Simulation summary

2H-WS2 [P63/mmc], Cl on S's site by DFT-HSE06 (remark: this method missed its lab check on levels) => full width at half maximum of the emission band at 300 K for hole capture at charge 0 0.36 eV